Task: estimate the r²SCAN with HSE06 band edges result for Sn_i in NASICON-type RbSn2(PO4)3 (remark: further charges may be stable).
Answer: ZPL (h⁺ capture at q = 0) 3.15 eV, relaxation energy E_rel (hole capture, initial charge 0) 1.11 eV, average phonon energy for hole capture in charge state 0 68 meV, crossing-point barrier for nonradiative multiphonon hole capture by the center in charge state 0 0.93 eV, Eem (radiative h⁺ capture, initial charge 0) 2.04 eV and PL band width W(300 K) for hole capture by the 0 state 0.70 eV

Q: What does r²SCAN give for Cu2HgO4 (space group I41/amd)?
A: The magnitude of e²qQ/h at the Hg site is 191 MHz and the highest NQR transition frequency for Hg is 95.5 MHz.

Task: estimate the r²SCAN+U result for monoclinic Eu2GeSe4 (space group P2_1/m, monoclinic).
Answer: Curie–Weiss temperature -4.8 K

Q: What does HSE06 + spin-orbit coupling give for hole-type charge carriers in monoclinic As2SeS2 (space group P2_1/c, monoclinic)?
A: The peak τ-scaled power factor σS²/τ at 900 K is 36 ×10¹⁰ W/(m K² s).

Q: What does r²SCAN + spin-orbit coupling give for rhombohedral MgCd4S5 (space group R3m, rhombohedral)?
A: The intrinsic S at T = 900 K (DOS scattering model) is -1007 μV/K.

Task: estimate the r²SCAN with HSE06 band edges result for Mg_Cd in monoclinic MgCdO2 (space group Cm, monoclinic) (2a position (0.75, 0, 0.23), optimal growth conditions for forming this defect).
Answer: defect formation energy E^f for a mid-gap Fermi level 0.20 eV

Task: estimate the r²SCAN + spin-orbit coupling result for monoclinic Ni2Pt4Cu3 (space group C2/m, monoclinic).
Answer: magnetic anisotropy energy density 1.45 MJ/m³, MAE 0.54 meV per magnetic atom, magnetocrystalline anisotropy field μ₀H_A 14 T, κ (magnetic hardness) 5.14 and theoretical maximum energy product 14 kJ/m³

Task: estimate the r²SCAN+rVV10 with HSE06 band edges result for R-3m Bi2Te2Se(0001) on P-3m1 La2O3(0001) (remark: this method missed its lab check).
Answer: conduction band offset ΔEc (positive if lower in the substrate) -4.11 eV